At the RPBE//rev-vdW-DF2 level, the reaction Mo(N(CH3)2)2(NH)* → Mo(N(CH3)2)2* + NH* on Mo/N-terminated β-Mo2N(001) (remark: this method puts whole depositions too far uphill) shows a reaction energy (each species adsorbed separately) of -0.23 eV. At the DFT-HSE06 level, missing O atom near the interface of amorphous Al2O3 with amorphous In3GaZn2O8 (1.4 Å into the amorphous Al2O3 from interface 2, at a site bonded to 3 Al) (remark: one site in one model; a metastable level; includes a wider rearrangement of the stack; not converged with the cell's size; this method missed its lab check; includes rebonding) shows a vertical level above valence band of amorphous In3GaZn2O8 (charge 0 to +1) of 0.57 eV, a relaxation energy after the vertical transition (charge 0 to +1) of 1.65 eV and a mass-weighted displacement ΔQ between the charge states (+1/0) of 8.2 amu^½ Å. At the ωB97M-V//ωB97X-D3(BJ) level, the gas-phase dissociation MoCpBr2⁺ → MoCpBr⁺ + Br (remark: not checked against measurements) shows a dissociation energy at 0 K of 2.55 eV. According to ωB97M-V//ωB97X-D3(BJ), gaseous Zr(SiH3)(OMe)2 (name: dimethoxo(silyl)zirconium) (remark: not checked against measurements) has an adiabatic ionization energy of 6.13 eV.